1. ZnSe (F-43m), Cd on Zn's site at the coherent twin boundary on (111), a rotation twin, charge 0: PBEsol on r²SCAN geometries (remark: not checked against measurements) E_seg at the site nearest the fault plane, negative for binding -0.013 eV
2. NiAl (Pm-3m, no. 221), substitutional Ti on the Ni sublattice at an anti-phase boundary on (112), with a shift of 1/2[11-1]: r2SCAN (remark: not checked against measurements; may be too low, as whole planes slid) E_seg at the site nearest the fault plane, negative for binding -1.162 eV
3. Ru (P63/mmc), interstitial B at the I2 stacking fault on (0001): RPBE on r²SCAN geometries (remark: not checked against measurements) minimum segregation energy over the fault sites (E_seg < 0 when bound) -1.456 eV
4. P_Rh substitutional defect 0.5 Å beneath the Si-terminated MnP-type RhSi(011) surface, axes b < a < c, P relaxes off the site: r²SCAN+rVV10 on rescaled rev-vdW-DF2 geometries (remark: the same calculation in rev-vdW-DF2 missed its lab check on pure metals; reference state: a whole plane shifted sideways, so it may depend on the slab's size) E_segr from a like site at 3.3 Å depth to this site (negative if exothermic) -1.41 eV
5. Ag (Fm-3m), Be on Ag's site at the intrinsic stacking fault on (111): RPBE on rescaled r²SCAN geometries (VASP) (remark: not checked against measurements) E_seg at the site nearest the fault plane, negative for binding -0.002 eV
6. GaP (F-43m), Ti on Ga's site at the antiphase boundary on (110), after sliding sideways from the ideal structure, charge +1: r²SCAN (VASP) (remark: not checked against measurements) E_seg at the site nearest the fault plane, negative for binding 0.615 eV, segregation energy at the lowest-energy site near the fault (negative = bound) -0.080 eV
7. GaSb (F-43m, no. 216), substitutional Mg on the Ga sublattice at an anti-phase boundary on (110), charge -1: PBEsol on rescaled r²SCAN geometries (VASP) (remark: not checked against measurements) E_seg at the site nearest the fault plane, negative for binding 0.393 eV, segregation energy at the lowest-energy site near the fault (negative = bound) -0.033 eV
8. GaN (P63mc, no. 186), P substituting for N at the I2 intrinsic stacking fault on (0001), charge 0: HSE06 on r²SCAN geometries (remark: not checked against measurements) E_seg at the site nearest the fault plane, negative for binding -0.111 eV
9. one silicon atom substituting for nickel in the uppermost plane of the nickel-terminated (100) face of delta-Ni2Si, axes b < a < c: r²SCAN+rVV10 on rescaled rev-vdW-DF2 geometries (remark: the same calculation in rev-vdW-DF2 missed its lab check on pure metals) E_segr from a like site at 4.4 Å depth to this site (negative if exothermic) -1.68 eV
10. Ta (Im-3m), Mg on Ta's site at the top of the slip by 1/2[1-11] on (110): PBEsol on r²SCAN geometries (remark: not checked against measurements) E_seg at the site nearest the fault plane, negative for binding -0.106 eV
11. W (Im-3m, no. 229), interstitial boron at a coherent (112) twin boundary: PBEsol on r²SCAN geometries (remark: not checked against measurements; may not be converged with the cell's size) minimum segregation energy over the fault sites (E_seg < 0 when bound) -1.626 eV
12. Cu (Fm-3m), Si on Cu's site at the coherent twin boundary on (111): RPBE on r²SCAN geometries (remark: not checked against measurements) E_seg at the site nearest the fault plane, negative for binding -0.056 eV
13. Ti (P63/mmc, no. 194), O on an interstitial site at the deformation-type I2 stacking fault on (0001): RPBE on r²SCAN geometries (remark: not checked against measurements; the reference site may not be converged) minimum segregation energy over the fault sites (E_seg < 0 when bound) -0.086 eV
14. SiC (F-43m), Sc on Si's site at the antiphase boundary on (110), after sliding sideways from the ideal structure, charge -1: PBEsol on r²SCAN geometries (remark: not checked against measurements; the reference site may not be converged) E_seg at the site nearest the fault plane, negative for binding 0.550 eV, segregation energy at the lowest-energy site near the fault (negative = bound) -0.510 eV
15. GaAs (F-43m, no. 216), Ge_As at the (111) CTB, a rotation twin, charge -1: HSE06 on r²SCAN geometries (VASP) (remark: not checked against measurements; uncertain by about 0.005 eV from the potential step across the fault) dopant segregation energy at the site closest to the fault plane, taken from the side of the polar fault with the lower dopant energy, negative values meaning segregation is favored 0.012 eV, dopant segregation energy at the most favorable site near the fault, taken from the side of the polar fault with the lower dopant energy, negative values meaning segregation is favored 0.001 eV
16. Ir (Fm-3m, no. 225), Mn_Ir at the (111) CTB: r2SCAN (remark: not checked against measurements) E_seg at the site nearest the fault plane, negative for binding -0.115 eV